monoclinic ordered Ge₀.₃Si₀.₇ (space group Cm, #8), -1.6% uniaxial strain along [010] by PBE → longest distance from Ge to its first shell of neighbours 2.447 Å, mean transverse strain 0.312 %
GeSi13 (space group Cm), -1.5% biaxial strain in the (001) plane by Tersoff (force field) → energy relative to the unstrained cell 4.842 meV/atom, mean in-plane stress, positive in tension -2.593 GPa
WMoS3Se (space group P3m1), -1% biaxial strain in the (0001) plane by PBE+D3(BJ) (remark: doubtful) → mean electron effective mass 0.52 m_e
rhombohedral lanthanum vanadium trioxide (space group R3̄c, #167), +3% shear strain between [11-20] and [1-100] by AM05 → density of states within about 0.2 eV of the Fermi level 0.545 states/eV per atom, spin polarisation near the Fermi level 88.09 %, largest spin moment on one atom 1.657 μB; vs experiment: unstrained LaVO3 (phase not stated): ordered moment 1.3 μB (for V, C-type antiferromagnetic phase, approximate)